- Na3PSe4 in Pmn21, No. 31: r²SCAN density 2.881 g/cm³, mean distance to the nearest neighbour 2.442 Å, lattice constant a 8.865 Å, lattice constant b 7.616 Å, lattice constant c 7.099 Å, mean distance from the Na site to its 6 nearest neighbours 3.312 Å
- AlZr2Sc in I4/mmm, No. 139: PET-MAD-S 1.6 (machine-learned potential) (remark: without LO-TO splitting) highest zone-center phonon frequency 255 cm⁻¹
- Mg3RbKGeP4 in P2, No. 3: GGA-PBEsol (remark: doubtful) mean electronic relative permittivity 6.994, long-wavelength refractive index (mean over directions) 2.645
- Al2CaO4 in P21/m, No. 11, uniaxial strain ε = -2.4% along [100]: r²SCAN-L energy relative to the unstrained cell 8.338 meV/atom, uniaxial stress, positive in tension -10.24 GPa